Simulation summary

Q: What does PET-OMat-S (machine-learned potential) give for tetragonal In5CoHf (space group P4/mmm)?
A: The E_f is 0.0 eV atom⁻¹.